Calculated properties

## the gas-phase oxidative addition MoCp(CO)(NO) + NH3 → MoH(NH2)Cp(CO)(NO)
transition-state theory with Eckart tunneling on ωB97M-V//ωB97X-D3(BJ) (ωB97X-V for some structures) results
remark: this method missed its lab check on rates; may be far slower at low pressure; the pair may be trapped as a complex
log10(k∞/cm³ molecule⁻¹ s⁻¹) at 100 °C: -16.0
log10(k∞/cm³ molecule⁻¹ s⁻¹) at 200 °C: -15.5
log10(k∞/cm³ molecule⁻¹ s⁻¹) at 300 °C: -15.1
log10(k∞/cm³ molecule⁻¹ s⁻¹) at 400 °C: -14.8

## gas-phase addition Nb((CH3)3CN)(N(CH3)2)3 + HCl → Nb((CH3)3CNH)(N(CH3)2)3Cl
transition-state theory with Eckart tunneling on PW6B95-D3(BJ)//ωB97X-D3(BJ) results
remark: not checked against measurements; overstated, as the saddle lies below the reactants; may be far slower at low pressure
log10(k∞/cm³ molecule⁻¹ s⁻¹) at 100 °C: -9.5
log10(k∞/cm³ molecule⁻¹ s⁻¹) at 200 °C: -10.0
log10(k∞/cm³ molecule⁻¹ s⁻¹) at 300 °C: -10.5
log10(k∞/cm³ molecule⁻¹ s⁻¹) at 400 °C: -10.9

## ligand redistribution WOF4(g) + Al(CH3)3(g) → WO(CH3)F3(g) + Al(CH3)2F(g)
transition-state theory with Eckart tunneling on PW6B95-D3(BJ)//ωB97X-D3(BJ) results
remark: not checked against measurements; overstated, as the saddle lies below the reactants
log10(k∞/cm³ molecule⁻¹ s⁻¹) at 100 °C: -9.7
log10(k∞/cm³ molecule⁻¹ s⁻¹) at 200 °C: -10.4
log10(k∞/cm³ molecule⁻¹ s⁻¹) at 300 °C: -11.1
log10(k∞/cm³ molecule⁻¹ s⁻¹) at 400 °C: -11.6

## gas-phase insertion reaction of SiH2 with RhH(CO)4 giving Rh(SiH3)(CO)4
transition-state theory with Eckart tunneling on PW6B95-D3(BJ)//ωB97X-D3(BJ) results
remark: the same calculation in ωB97M-V missed its lab check on rates; a lower saddle may exist; overstated, as the saddle lies below the reactants; may be far slower at low pressure
log10(k∞/cm³ molecule⁻¹ s⁻¹) at 100 °C: -9.4
log10(k∞/cm³ molecule⁻¹ s⁻¹) at 200 °C: -9.3
log10(k∞/cm³ molecule⁻¹ s⁻¹) at 300 °C: -9.4
log10(k∞/cm³ molecule⁻¹ s⁻¹) at 400 °C: -9.6

## the gas-phase reaction Si(CH3)3(N(CH3)2) + Si(NH2)4 → Si(CH3)3(NH2) + Si(NH2)3(N(CH3)2), second reactant: a molecular model of an amino group; surface modeled: silicon nitride
transition-state theory with Eckart tunneling on PW6B95-D3(BJ)//ωB97X-D3(BJ) results
remark: not checked against measurements
log10(k∞/cm³ molecule⁻¹ s⁻¹) at 100 °C: -32.6
log10(k∞/cm³ molecule⁻¹ s⁻¹) at 200 °C: -29.4
log10(k∞/cm³ molecule⁻¹ s⁻¹) at 300 °C: -27.3
log10(k∞/cm³ molecule⁻¹ s⁻¹) at 400 °C: -25.7

## gas-phase ligand exchange Cu(Me-amd) + AlCl3 → CuCl + Al(Me-amd)Cl2, Me-amd: N,N'-dimethylacetamidinate
transition-state theory with Eckart tunneling on ωB97M-V//ωB97X-D3(BJ) results
remark: not checked against measurements; in ωB97M-V at 300 °C it's limited by collisions, so only an upper bound; overstated, as the saddle lies below the reactants; the pair may be trapped as a complex
log10(k∞/cm³ molecule⁻¹ s⁻¹) at 100 °C: -9.6
log10(k∞/cm³ molecule⁻¹ s⁻¹) at 200 °C: -9.5
log10(k∞/cm³ molecule⁻¹ s⁻¹) at 300 °C: -9.5
log10(k∞/cm³ molecule⁻¹ s⁻¹) at 400 °C: -9.5

## the gas-phase protolysis Ga(CH3)3 + CH3OH → Ga(CH3O)(CH3)2 + CH4
transition-state theory with Eckart tunneling on ωB97M-V//ωB97X-D3(BJ) results
remark: this method missed its lab check on rates
log10(k∞/cm³ molecule⁻¹ s⁻¹) at 100 °C: -18.7
log10(k∞/cm³ molecule⁻¹ s⁻¹) at 200 °C: -17.8
log10(k∞/cm³ molecule⁻¹ s⁻¹) at 300 °C: -17.1
log10(k∞/cm³ molecule⁻¹ s⁻¹) at 400 °C: -16.5

## the gas-phase oxidative addition Rh(acac)(cod) + H2 → RhH2(acac)(cod), acac: acetylacetonate, cod: 1,5-cyclooctadiene
transition-state theory with Eckart tunneling on ωB97M-V//ωB97X-D3(BJ) results
remark: this method missed its lab check on rates; may be far slower at low pressure
log10(k∞/cm³ molecule⁻¹ s⁻¹) at 100 °C: -23.1
log10(k∞/cm³ molecule⁻¹ s⁻¹) at 200 °C: -20.8
log10(k∞/cm³ molecule⁻¹ s⁻¹) at 300 °C: -19.2
log10(k∞/cm³ molecule⁻¹ s⁻¹) at 400 °C: -18.1

## the gas-phase oxidative addition IrCl3 + H2 → IrH2Cl3
transition-state theory with Eckart tunneling on PW6B95-D3(BJ)//ωB97X-D3(BJ) results
remark: the same calculation in ωB97M-V missed its lab check on rates; a lower saddle may exist; needs a change of spin, so may be far slower; overstated, as the saddle lies below the reactants; may be far slower at low pressure; strong spin-orbit coupling is left out
log10 of the triplet-channel high-pressure limiting rate coefficient in cm³ molecule⁻¹ s⁻¹ at 100 °C: -10.6
log10 of the triplet-channel high-pressure limiting rate coefficient in cm³ molecule⁻¹ s⁻¹ at 200 °C: -10.7
log10 of the triplet-channel high-pressure limiting rate coefficient in cm³ molecule⁻¹ s⁻¹ at 300 °C: -10.8
log10 of the triplet-channel high-pressure limiting rate coefficient in cm³ molecule⁻¹ s⁻¹ at 400 °C: -10.8

## gas-phase reaction CH3C(O)OH + cyclo[NHSiH2NHSiH2] → CH3C(O)OSiH2NHSiH2NH2, second reactant: a molecular model of a silazane ring of two Si; surface modeled: silicon nitride
transition-state theory with Eckart tunneling on CCSD(T)//ωB97X-D3(BJ) results
remark: not checked against measurements; a structure keeps a stray imaginary mode; overstated, as the saddle lies below the reactants
log10(k∞/cm³ molecule⁻¹ s⁻¹) at 100 °C: -12.6
log10(k∞/cm³ molecule⁻¹ s⁻¹) at 200 °C: -13.1
log10(k∞/cm³ molecule⁻¹ s⁻¹) at 300 °C: -13.4
log10(k∞/cm³ molecule⁻¹ s⁻¹) at 400 °C: -13.6

## Ti(N(CH3)2)3(SiH3) + HN(CH3)2 product channel of the gas-phase Ti(N(CH3)2)4 + SiH4 reaction
transition-state theory with Eckart tunneling on ωB97M-V//ωB97X-D3(BJ) results
remark: not checked against measurements
log10(k∞/cm³ molecule⁻¹ s⁻¹) at 100 °C: -31.4
log10(k∞/cm³ molecule⁻¹ s⁻¹) at 200 °C: -27.5
log10(k∞/cm³ molecule⁻¹ s⁻¹) at 300 °C: -24.9
log10(k∞/cm³ molecule⁻¹ s⁻¹) at 400 °C: -23.1

## gas-phase insertion reaction of SiH2 with SiH(CH3)3 giving CH3Si(CH3)2SiH3
transition-state theory with Eckart tunneling on CCSD(T)//ωB97X-D3(BJ) results
remark: the same calculation in ωB97M-V missed its lab check on rates; in ωB97M-V at 300 °C it's limited by collisions, so only an upper bound; a lower saddle may exist; overstated, as the saddle lies below the reactants; may be far slower at low pressure
log10(k∞/cm³ molecule⁻¹ s⁻¹) at 100 °C: -9.3
log10(k∞/cm³ molecule⁻¹ s⁻¹) at 200 °C: -9.3
log10(k∞/cm³ molecule⁻¹ s⁻¹) at 300 °C: -9.4
log10(k∞/cm³ molecule⁻¹ s⁻¹) at 400 °C: -9.6

## gas-phase abstraction Ru(C6H6)(chd) + Cl → Ru(cyclo[CH2CHCHCHCHCH])(C6H6) + HCl, chd: 1,3-cyclohexadiene
transition-state theory with Eckart tunneling on PW6B95-D3(BJ)//ωB97X-D3(BJ) results
remark: not checked against measurements; in ωB97M-V at 300 °C it's limited by collisions, so only an upper bound; overstated, as the saddle lies below the reactants
log10(k∞/cm³ molecule⁻¹ s⁻¹) at 100 °C: -9.4
log10(k∞/cm³ molecule⁻¹ s⁻¹) at 200 °C: -9.4
log10(k∞/cm³ molecule⁻¹ s⁻¹) at 300 °C: -9.3
log10(k∞/cm³ molecule⁻¹ s⁻¹) at 400 °C: -9.3

## gas-phase protolysis Pt(MeCp)(CH3)3 + CH3OH → Pt(CH3O)(CH3)3 + MeCpH, MeCpH: 1-methylcyclopentadiene
transition-state theory with Eckart tunneling on PW6B95-D3(BJ)//ωB97X-D3(BJ) results
remark: the same calculation in ωB97M-V missed its lab check on rates
log10(k∞/cm³ molecule⁻¹ s⁻¹) at 100 °C: -28.9
log10(k∞/cm³ molecule⁻¹ s⁻¹) at 200 °C: -25.6
log10(k∞/cm³ molecule⁻¹ s⁻¹) at 300 °C: -23.8
log10(k∞/cm³ molecule⁻¹ s⁻¹) at 400 °C: -22.4

## the gas-phase addition MoOCl3 + H2O → Mo(OH)2Cl3
transition-state theory with Eckart tunneling on r2SCAN-D4//ωB97X-D3(BJ) results
remark: not checked against measurements; may be far slower at low pressure
log10(k∞/cm³ molecule⁻¹ s⁻¹) at 100 °C: -21.9
log10(k∞/cm³ molecule⁻¹ s⁻¹) at 200 °C: -20.3
log10(k∞/cm³ molecule⁻¹ s⁻¹) at 300 °C: -19.2
log10(k∞/cm³ molecule⁻¹ s⁻¹) at 400 °C: -18.4

## formation of Rh(NH2)2Cl(PF3) from RhCl(PF3) and N2H4 by gas-phase oxidative addition
transition-state theory with Eckart tunneling on r2SCAN-D4//ωB97X-D3(BJ) results
remark: the same calculation in ωB97M-V missed its lab check on rates; needs a change of spin, so may be far slower; may be far slower at low pressure; a path in another spin may be far faster
log10 of the triplet-channel high-pressure limiting rate coefficient in cm³ molecule⁻¹ s⁻¹ at 100 °C: -14.1
log10 of the triplet-channel high-pressure limiting rate coefficient in cm³ molecule⁻¹ s⁻¹ at 200 °C: -14.1
log10 of the triplet-channel high-pressure limiting rate coefficient in cm³ molecule⁻¹ s⁻¹ at 300 °C: -14.0
log10 of the triplet-channel high-pressure limiting rate coefficient in cm³ molecule⁻¹ s⁻¹ at 400 °C: -13.9

## oxidative addition step Rh(acac)(CO) (g) + CH4 (g) → RhH(acac)(CH3)(CO) (g), acac: acetylacetonate
transition-state theory with Eckart tunneling on ωB97M-V//ωB97X-D3(BJ) results
remark: this method missed its lab check on rates; overstated, as the saddle lies below the reactants; may be far slower at low pressure
log10(k∞/cm³ molecule⁻¹ s⁻¹) at 100 °C: -11.2
log10(k∞/cm³ molecule⁻¹ s⁻¹) at 200 °C: -11.5
log10(k∞/cm³ molecule⁻¹ s⁻¹) at 300 °C: -11.7
log10(k∞/cm³ molecule⁻¹ s⁻¹) at 400 °C: -11.9

## the gas-phase abstraction Rh(acac)(cod) + OH → Rh(cyclo[CH2CH2CHCHCH2CHCHCH])(acac) + H2O, acac: acetylacetonate, cod: 1,5-cyclooctadiene
transition-state theory with Eckart tunneling on PBE0-D3(BJ)//ωB97X-D3(BJ) results
remark: not checked against measurements; overstated, as the saddle lies below the reactants
log10(k∞/cm³ molecule⁻¹ s⁻¹) at 100 °C: -9.7
log10(k∞/cm³ molecule⁻¹ s⁻¹) at 200 °C: -10.4
log10(k∞/cm³ molecule⁻¹ s⁻¹) at 300 °C: -10.8
log10(k∞/cm³ molecule⁻¹ s⁻¹) at 400 °C: -11.1

## the gas-phase addition MoO2I2 + SiH4 → MoH(O)(SiH3O)I2
transition-state theory with Eckart tunneling on CCSD(T)//ωB97X-D3(BJ) results
remark: not checked against measurements; may be far slower at low pressure; its basis overbinds saddles with such heavy atoms, so the barrier is probably too low
log10(k∞/cm³ molecule⁻¹ s⁻¹) at 100 °C: -26.0
log10(k∞/cm³ molecule⁻¹ s⁻¹) at 200 °C: -23.4
log10(k∞/cm³ molecule⁻¹ s⁻¹) at 300 °C: -21.6
log10(k∞/cm³ molecule⁻¹ s⁻¹) at 400 °C: -20.3

## the gas-phase reaction HCl + cyclo[OSiH2OSiH2OSiH2] → HOSiH2OSiH2OSiH2Cl, second reactant: a molecular model of a siloxane ring of three Si; surface modeled: silica
transition-state theory with Eckart tunneling on ωB97M-V//ωB97X-D3(BJ) results
remark: not checked against measurements; part of the path wasn't followed, so the barrier may be higher
log10(k∞/cm³ molecule⁻¹ s⁻¹) at 100 °C: -24.6
log10(k∞/cm³ molecule⁻¹ s⁻¹) at 200 °C: -22.0
log10(k∞/cm³ molecule⁻¹ s⁻¹) at 300 °C: -20.3
log10(k∞/cm³ molecule⁻¹ s⁻¹) at 400 °C: -19.1

## gas-phase ligand exchange Ru(EtCp)(dmpd) + AlH3 → RuH(dmpd) + AlH2(EtCp), dmpd: 2,4-dimethylpentadienyl
transition-state theory with Eckart tunneling on ωB97M-V//ωB97X-D3(BJ) results
remark: not checked against measurements; in ωB97M-V at 300 °C it's limited by the products' separation, so only an upper bound; one step's saddle wasn't found in DFT
log10(k∞/cm³ molecule⁻¹ s⁻¹) at 100 °C: -37.1
log10(k∞/cm³ molecule⁻¹ s⁻¹) at 200 °C: -30.5
log10(k∞/cm³ molecule⁻¹ s⁻¹) at 300 °C: -26.3
log10(k∞/cm³ molecule⁻¹ s⁻¹) at 400 °C: -23.3

## ligand redistribution SiBr4(g) + BH3(g) → SiHBr3(g) + BH2Br(g)
transition-state theory with Eckart tunneling on PBE0-D3(BJ)//ωB97X-D3(BJ) results
remark: not checked against measurements
log10(k∞/cm³ molecule⁻¹ s⁻¹) at 100 °C: -18.4
log10(k∞/cm³ molecule⁻¹ s⁻¹) at 200 °C: -17.2
log10(k∞/cm³ molecule⁻¹ s⁻¹) at 300 °C: -16.4
log10(k∞/cm³ molecule⁻¹ s⁻¹) at 400 °C: -15.8

## homogeneous gas-phase silylation step AlCl3 + SiH4 → Al(SiH3)Cl2 + HCl
transition-state theory with Eckart tunneling on PBE0-D3(BJ)//ωB97X-D3(BJ) results
remark: not checked against measurements
log10(k∞/cm³ molecule⁻¹ s⁻¹) at 100 °C: -31.1
log10(k∞/cm³ molecule⁻¹ s⁻¹) at 200 °C: -27.1
log10(k∞/cm³ molecule⁻¹ s⁻¹) at 300 °C: -24.5
log10(k∞/cm³ molecule⁻¹ s⁻¹) at 400 °C: -22.6

## formation of CoH(SiH3)Cl2 from CoCl2 and SiH4 by gas-phase oxidative addition
transition-state theory with Eckart tunneling on r2SCAN-D4//ωB97X-D3(BJ) results
remark: the same calculation in ωB97M-V missed its lab check on rates; a lower saddle may exist; part of the path wasn't followed, so the barrier may be higher; needs a change of spin, so may be far slower; may be far slower at low pressure; a path in another spin may be far faster
log10 of the rate constant in cm³ molecule⁻¹ s⁻¹ (100 °C, sextet path, high-pressure limit): -53.5
log10 of the rate constant in cm³ molecule⁻¹ s⁻¹ (200 °C, sextet path, high-pressure limit): -44.6
log10 of the rate constant in cm³ molecule⁻¹ s⁻¹ (300 °C, sextet path, high-pressure limit): -38.7
log10 of the rate constant in cm³ molecule⁻¹ s⁻¹ (400 °C, sextet path, high-pressure limit): -34.5